Computed values

orthorhombic ordered Cd0.25Mg0.75Te (Pmm2, no. 25) was studied in HSE06+BSE, where its median of the energy distribution of optical transitions equals 4.404 eV.